Within PBEsol+DMFT at 600 K with J = 0.38 eV and a fixed double counting, zinc-blende MnN (F$\bar{4}$3m, cubic) (j: 0.38, double counting: fixed, bands: pbesol, kelvin: 600) is found to have a magnetic ions' share of the states at the poorer edge of the gap by DMFT, taken as 0 if there is no gap or a wide band sets it of 0.00 %.